Calculated properties

wurtzite indium(III) antimonide
functional: M06-2X
calculated smallest direct gap: 2.812 eV
measured: InSb (sphalerite, F-43m): band gap = 0.17 eV (300 K, direct)

orthorhombic Br2Li5N (space group Immm), P = 12 GPa
functional: HSE06 hybrid DFT
calculated smallest direct gap: 3.462 eV

rhombohedral C4HfSi3 (space group R3m)
functional: DFT (PBEsol)
remark: doubtful: the cell is unstable against strain in DFT
elastic constant C11: 343.4 GPa
elastic constant C12: 140.7 GPa
elastic constant C13: 80.68 GPa
elastic constant C33: 459.8 GPa
elastic constant C44: -223.9 GPa

monoclinic Cd2S3SeZn2 (space group C2)
functional: PET-MAD-S 1.6 (machine-learned potential)
bulk modulus: 64 GPa

tetragonal Au3Hf2Rh (space group P4mm), uniaxial [110] strain of -1%
functional: r2SCAN meta-GGA
lattice constant a: 3.486 Å
lattice constant c: 8.726 Å
density: 16.45 g/cm³
mean distance to the nearest neighbour: 2.814 Å
shortest distance from Au to its first shell of neighbours: 2.806 Å
longest distance from Au to its first shell of neighbours: 3.045 Å

Ba4Mn4Sn3Ge (space group I4mm)
functional: MACE-MPA-0 (machine-learned potential)
remark: not the ground state
volume: 30 Å³/atom

tetragonal Mo5TaZr2 (space group I4/mmm)
functional: rMS-RPBEl
formation energy: 0.0 eV/atom

orthorhombic GeSi2Sn3 (space group Imm2)
functional: PET-OMAD-S (machine-learned potential)
remark: without LO-TO splitting
highest zone-center phonon: 336 cm-1

monoclinic Al3In4P6Sb (space group Cm)
functional: HSE06 hybrid DFT
shortest distance from Al to its first shell of neighbours: 2.365 Å
longest distance from Al to its first shell of neighbours: 2.603 Å

monoclinic HfMoSe4 (space group C2/m)
functional: DFT-LDA
density of states within about 0.2 eV of the Fermi level: 0.774 states/eV per atom
largest spin moment on one atom: 0.000 μB

tetragonal Be2CdPbSe4 (space group I-4)
functional: HSE06 hybrid DFT
formation energy: -0.7 eV/atom

rhombohedral B2GaO6Sr (space group R-3)
functional: TM
remark: doubtful: it includes the strain energy of another functional's geometry
formation energy: -2.3 eV/atom

monoclinic GePdS4 (space group C2/m)
functional: HSE06+D3(BJ)
calculated band gap: 1.1 eV

Ba2PdCuSb2 (space group P-6m2)
functional: DFT (PBEsol)
density: 6.655 g/cm³
mean distance to the nearest neighbour: 2.927 Å
lattice constant a: 4.538 Å
lattice constant c: 9.628 Å
mean distance from the Pd site to its 3 nearest neighbours: 2.620 Å

BaCu3O4 (space group Cmmm), +4.5% uniaxial strain along [001]
functional: DFT (PBEsol)
remark: doubtful; without LO-TO splitting
highest zone-center phonon: 558 cm-1

orthorhombic Cr2Fe (space group Cmcm)
functional: OFR2
magnetic moment: 0.6 μB/atom